DFT results

At the r2SCAN ΔSCF on r2SCAN+rVV10 geometries level, a surface Si atom (bonded to H and 2 Si, and to Sn of the adsorbate; 0.1 Å above the adsorbate-free surface's top heavy atom) beside reacted Sn(NMe2)4 (split into C6H18N3Sn (on Si) and C2H6N (on Si)) on hydrogen-passivated Si(100)-2×1 surface with a single H on every dimer atom (at a coverage of 0.85/nm²) (remark: its lab check passed, but had no case like this; other products may be lower) shows a Si 2p3/2 core-level binding energy (CLBE, from the surface's pre-adsorption vacuum level, aligned to one measured peak) of 104.15 eV, a Si 2p3/2 core-level shift with respect to the substrate line of 0.30 eV, a Si 2p3/2 XPS shift due to initial-state effects, measured from the substrate's own peak of 0.17 eV and a Si 2p3/2 final-state shift vs. the substrate line of 0.13 eV.
At the r2SCAN ΔSCF on r2SCAN+rVV10 geometries level, a Si atom (in C8H21N2Si; bonded to H and 2 N, and to Co of the surface) of reacted SiH2(NEt2)2 (split into C8H21N2Si (on Co and Si) and H (on Co)) on (111)-oriented CoSi2 with a bare surface ending in the atomic planes Si, Co, Si (at a coverage of 0.91/nm²) (remark: its lab check passed, but had no case like this; other products may be lower) shows a Si 2p3/2 core-level binding energy (CLBE, Fermi-level reference, aligned to one measured peak) of 100.90 eV, a Si 2p3/2 core-level shift with respect to the substrate line of 1.51 eV, a Si 2p3/2 XPS shift due to initial-state effects, measured from the substrate's own peak of 0.83 eV and a Si 2p3/2 final-state shift vs. the substrate line of 0.68 eV.
According to PBEsol ΔSCF on r2SCAN+rVV10 geometries, a surface Si atom (bonded to H, 4 Ni and Si; 0.2 Å above the adsorbate-free surface's top heavy atom) beside reacted EtSH (split into C2H5S (on Si) and H (on Si)) on clean NiSi(010) (Pnma setting, b the shortest axis) (at a coverage of 0.89/nm²) (remark: its lab check passed, but had no case like this; the thin slab distorts; the surface is metastable, as it has a lower form; other products may be lower) has a Si 2p3/2 core-level binding energy (CLBE, Fermi-level reference, aligned to one measured peak) of 99.34 eV and a Si 2p3/2 core-level shift with respect to the substrate line of -0.43 eV.
At the PBEsol ΔSCF on r2SCAN+rVV10 geometries level, a Si atom (in H3OSi; bonded to 2 H and O, and to O of the surface) of the adsorbed product of the step O-SiH3* + H2O → O-SiH2(OH)* + H2 (earlier: SiH3(NiPr2) binds at O-H and loses NiPr2 as HNiPr2) on amorphous InGaZnO4 with 6.9 OH per nm² (coverage 0.86 per nm²) (remark: its lab check passed, but had no case like this; one small patch, and a learned potential made the glass; the surface is metastable, as it has a lower form; the product may have lower forms) shows a Si 2p3/2 core-level binding energy (CLBE, from the surface's pre-adsorption vacuum level, aligned to one measured peak) of 106.06 eV.
According to RPBE ΔSCF on r2SCAN+rVV10 geometries, a Si atom (in SiH; bonded to H, and to 2 Ru of the surface) of reacted SiH3 (split into SiH (on Ru) and 2 × H (on Ru)) on clean RuAl(110) (at a coverage of 1.00/nm²) (remark: its lab check passed, but had no case like this; other products may be lower) has a Si 2p3/2 core-level binding energy (CLBE, Fermi-level reference, aligned to one measured peak) of 99.26 eV.
At the r2SCAN ΔSCF on r2SCAN+rVV10 geometries level, a surface Si atom (bonded to 3 O, and to S of the adsorbate; 1.0 Å below the adsorbate-free surface's top heavy atom) beside reacted EtSH (split into C2H5S (on Si) and H (on O)) on dehydrated a-SiO2 (strained, exposed Si sites, 1.4 free OH nm⁻²) (at a coverage of 0.69/nm²) (remark: its lab check passed, but had no case like this; one small patch, and a learned potential made the glass; the surface is metastable, as it has a lower form; other products may be lower) shows a Si 2p3/2 core-level binding energy (CLBE, from the surface's pre-adsorption vacuum level, aligned to one measured peak) of 108.42 eV, a Si 2p3/2 core-level shift with respect to the substrate line of -0.40 eV, a Si 2p3/2 XPS shift due to initial-state effects, measured from the substrate's own peak of -0.07 eV and a Si 2p3/2 final-state shift vs. the substrate line of -0.33 eV.
According to r2SCAN ΔSCF on r2SCAN+rVV10 geometries, a surface Si atom (bonded to 3 N, and to C of the adsorbate; 0.2 Å below the adsorbate-free surface's top heavy atom; Si-N 1.62 to 1.88 Å, Si-adsorbate C 1.92 Å) beside reacted SiMe3(NMe2) (split into C4H11NSi (on N and Si), H (on N) and CH3 (on Si)) on bare β-Si3N4(0001) (coverage 0.67 per nm²) (remark: its lab check passed, but had no case like this; the surface is metastable, as it has a lower form; other products may be lower) has a Si 2p3/2 core-level binding energy (CLBE, from the surface's pre-adsorption vacuum level, aligned to one measured peak) of 106.23 eV, a Si 2p3/2 core-level shift with respect to the substrate line of -0.58 eV, a Si 2p3/2 XPS shift due to initial-state effects, measured from the substrate's own peak of -0.50 eV and a Si 2p3/2 final-state shift vs. the substrate line of -0.08 eV.
According to HSE06 ΔSCF on r2SCAN+rVV10 geometries, a surface Si atom (bonded to 3 Ge, and to N of the adsorbate; 0.4 Å below the adsorbate-free surface's top heavy atom) beside reacted SiMe2(NMe2)2 (split into C4H12NSi (on Ge and Si) and C2H6N (on Si)) on buckled-dimer Si0.5Ge0.5(100)p(2×2) surface without adsorbates (at a coverage of 0.82/nm²) (remark: its lab check passed, but had no case like this; one random arrangement of the alloy; other products may be lower) has a Si 2p3/2 core-level binding energy (CLBE, from the surface's pre-adsorption vacuum level, aligned to one measured peak) of 104.70 eV and a Si 2p3/2 core-level shift with respect to the substrate line of 0.47 eV.
According to RPBE ΔSCF on r2SCAN+rVV10 geometries, a surface Si atom (bonded to 3 Si and 4 Ti, and to O of the adsorbate; level with the adsorbate-free surface's top heavy atom) beside intact adsorbed CF3COOH on bare C54-TiSi2(001) (coverage 0.64 per nm²) (remark: its lab check passed, but had no case like this; the thin slab distorts; the surface is metastable, as it has a lower form) has a Si 2p3/2 core-level binding energy (CLBE, Fermi-level reference, aligned to one measured peak) of 99.87 eV and a Si 2p3/2 core-level shift with respect to the substrate line of 0.79 eV.
At the HSE06 ΔSCF on r2SCAN+rVV10 geometries level, a Si atom (in H9NSi3; bonded to 2 H and N, and to O of the surface) of reacted trisilylamine (rearranged) on clean MgO(100) (at a coverage of 0.71/nm²) (remark: its lab check passed, but had no case like this; other products may be lower) shows a Si 2p3/2 core-level binding energy (CLBE, from the surface's pre-adsorption vacuum level, aligned to one measured peak) of 105.68 eV.
According to RPBE ΔSCF on r2SCAN+rVV10 geometries, a Si atom (bonded to O and 3 Ir of the surface) of reacted SiH3 (split into Si (on Ir and O), OH (with O from the slab, with no bond to the surface) and 2 × H (on Ir)) on O-covered Ir(111) (0.25 ML, fcc sites, 2×2) (at a coverage of 0.98/nm²) (remark: its lab check passed, but had no case like this; other products may be lower) has a Si 2p3/2 core-level binding energy (CLBE, Fermi-level reference, aligned to one measured peak) of 100.42 eV.
According to r2SCAN ΔSCF on r2SCAN+rVV10 geometries, a Si atom (in SiH3; bonded to 3 H, and to 2 Zr of the surface) of reacted Si2H6 (split into SiH3 (on O) and SiH3 (on Zr)) on pristine monoclinic ZrO2(-111) (at a coverage of 0.75/nm²) (remark: its lab check passed, but had no case like this; other products may be lower) has a Si 2p3/2 core-level binding energy (CLBE, from the surface's pre-adsorption vacuum level, aligned to one measured peak) of 104.19 eV.
At the r2SCAN ΔSCF on r2SCAN+rVV10 geometries level, a Si atom (in C4H12NSi; bonded to 2 C and N, and to N of the surface) of reacted SiMe2(NMe2)2 (split into C4H12NSi (on Al and N) and C2H6N (on Al)) on bare AlN(10-10) (coverage 1.08 per nm²) (remark: its lab check passed, but had no case like this; other products may be lower) shows a Si 2p3/2 core-level binding energy (CLBE, from the surface's pre-adsorption vacuum level, aligned to one measured peak) of 106.17 eV.
At the r2SCAN ΔSCF on r2SCAN+rVV10 geometries level, a Si atom (bonded to H and 3 Cl, and to N of the surface) of intact adsorbed SiHCl3 on clean TiN(100) (at a coverage of 0.86/nm²) (remark: its lab check passed, but had no case like this; at best metastable, as a reacted form is lower) shows a Si 2p3/2 core-level binding energy (CLBE, Fermi-level reference, aligned to one measured peak) of 101.94 eV.
According to r2SCAN ΔSCF on r2SCAN+rVV10 geometries, a Si atom (bonded to O and 3 C) of intact adsorbed SiMe3(OH) on bare Ru(0001) (coverage 0.99 per nm²) (remark: its lab check passed, but had no case like this; the hole is probably overscreened in this small cell) has a Si 2p3/2 core-level binding energy (CLBE, Fermi-level reference, aligned to one measured peak) of 101.25 eV.
At the HSE06 ΔSCF on r2SCAN+rVV10 geometries level, a Si atom (in C4H12NSi; bonded to 2 C and N, and to O of the surface) of reacted SiMe2(NMe2)2 (split into C4H12NSi (on Al and O) and C2H6N (on Al)) on bare (0001) surface of α-Al2O3 (at a coverage of 0.73/nm²) (remark: its lab check passed, but had no case like this; other products may be lower) shows a Si 2p3/2 core-level binding energy (CLBE, from the surface's pre-adsorption vacuum level, aligned to one measured peak) of 106.72 eV.
According to RPBE ΔSCF on r2SCAN+rVV10 geometries, a Si atom (bonded to H and 3 C) of intact adsorbed SiHMe3 on 0.5 ML O(3-fold hollow)/Mo(110)-(2×1) (at a coverage of 0.89/nm²) (remark: its lab check passed, but had no case like this; at best metastable, as a reacted form is lower) has a Si 2p3/2 core-level binding energy (CLBE, Fermi-level reference, aligned to one measured peak) of 100.25 eV.
At the RPBE ΔSCF on r2SCAN+rVV10 geometries level, a Si atom (bonded to 3 H, and to 3 Cu of the surface) of intact adsorbed Si2H6 on clean Cu(111) (at a coverage of 1.14/nm²) (remark: its lab check passed, but had no case like this; partly dissociated, with a bond stretched by over 18%; at best metastable, as a reacted form is lower) shows a Si 2p3/2 core-level binding energy (CLBE, Fermi-level reference, aligned to one measured peak) of 100.05 eV.
According to RPBE ΔSCF on r2SCAN+rVV10 geometries, a Si atom (bonded to 2 N and 2 C) of intact adsorbed SiMe2(NMe2)2 on clean NiAl(110) (at a coverage of 1.08/nm²) (remark: its lab check passed, but had no case like this; the hole is probably overscreened in this small cell) has a Si 2p3/2 core-level binding energy (CLBE, Fermi-level reference, aligned to one measured peak) of 102.20 eV.